| Compound | Symmetry | Theory | Energy width ΔE of the transparent range above the lowest plasmon resonance [eV] | Spectral bandwidth of optical hyperbolicity [eV] | C* | CIELAB lightness | Color coordinate a* | Colour coordinate b* |
|---|---|---|---|---|---|---|---|---|
| monoclinic Ti2O2NI | No. 11 | r2SCAN | 0.00 | 1.27 | 10 | 69 | 5 | 8 |
| rhombohedral BaTh4P5 | No. 166 | r2SCAN | 0.09 | 0.01 | 3 | 59 | 1 | -3 |
| Cd2ZrCl5 | I4/m | r2SCAN+D4 | 1.93 | 1.50 | 8 | 42 | 7 | -4 |
| trigonal Tl2Mg3Cl6 | No. 164 | r2SCAN+rVV10 | 4.73 | 1.88 | 16 | 67 | 10 | 13 |
| rutile-type tantalum dioxide | - | r2SCAN+rVV10 | 0.93 | 1.94 | 1 | 67 | 0.00 | 1 |
| hexagonal SrPtSb | No. 187 | r2SCAN | 0.00 | 0.00 | 11 | 71 | 11 | 2 |
| Ba2CdTe | Fm-3m | r2SCAN+rVV10 | 0.00 | 0.00 | 33 | 46 | 24 | -22 |
| Li3MgPd2Ge2 | R-3m | r2SCAN | 0.00 | 0.00 | 28 | 71 | 9 | 27 |
| tetragonal Li4PtH4 | No. 87 | r2SCAN+rVV10 | 0.00 | 0.00 | 32 | 65 | 21 | 25 |
| orthorhombic BaCaPt | No. 62 | r2SCAN | 0.00 | 0.00 | 39 | 78 | -3 | 39 |
| rhombohedral HfBBr | No. 160 | r2SCAN+rVV10 | 0.18 | 0.17 | 12 | 71 | -6 | 10 |
| cubic MoReO6 | No. 225 | r2SCAN | 0.68 | 0.00 | 32 | 44 | -9 | -30 |
| MgPdSi | F-43m | r2SCAN | 0.00 | 0.00 | 25 | 94 | -7 | 24 |
| half-Heusler MgAuSn | No. 216 | r2SCAN | 0.00 | 0.00 | 42 | 59 | 39 | -15 |
| tetragonal K3Li2Bi4 | No. 139 | r2SCAN+rVV10 | 0.00 | 2.29 | 5 | 87 | -2 | 4 |
| hexagonal Li2Sb | No. 189 | r2SCAN | 0.00 | 1.77 | 9 | 73 | 0.00 | 9 |